Calculated properties

- V3Al (space group P63/mmc): DFT-LDA volume 13 A^3/atom
- Co2Pt2Cu3 (space group C2/m), -0.75% biaxial strain in the (001) plane: MACE-MPA-0 (machine-learned potential) volume 13 A^3/atom
- orthorhombic Na2Pt3O4 (space group Immm, #71): r²SCAN hole effective mass (harmonic mean over directions) 0.443 m_e
- Sb2InSn (space group P4/mmm), -2% biaxial strain in the (001) plane: r2SCAN-L average of the two in-plane principal stresses (tension taken as positive) -3.183 GPa